| Formula | Space group | Method | Remark | Result |
|---|---|---|---|---|
| In2GeSTe2 | Fmm2 | r2SCAN | - | volume 27 Å³/atom |
| cubic TaBaO3 | Pm-3m, No. 221 | vdW-DF-cx | - | volume 14 Å³/atom |
| cubic NbGaO4 | F-43m, No. 216 | SevenNet-0 (machine-learned potential) | - | longitudinal speed of sound in a polycrystal 6.490 km/s; transverse speed of sound in a polycrystal 2.511 km/s; elastic Debye temperature 286.1 K |
| MnGa2Sn6 | P-62m | MACE-MPA-0 (machine-learned potential) | not the ground state | volume 24 Å³/atom |
| Zn4SSe2Te | P-4m2 | PET-MAD-S 1.6 (machine-learned potential) | - | shear modulus (Hill average) 30.34 GPa; Young's modulus (Hill average) 77.86 GPa; elastic constant C11 107.3 GPa; elastic constant C12 26.32 GPa; elastic constant C13 47.03 GPa; elastic constant C33 83.81 GPa |
| tetragonal In3AgAs2Se2 | P-4m2, No. 115 | PBEsol | - | bulk modulus 55 GPa |
| tetragonal SnY2CaN | P4/mmm, No. 123 | PET-MAD-S 1.6 (machine-learned potential) | - | volume 22 Å³/atom |
| orthorhombic PbSi7C2Ge6 | Imm2, No. 44 | PBEsol | - | lowest optical phonon at the zone centre (negative if imaginary) 20.05 cm⁻¹ |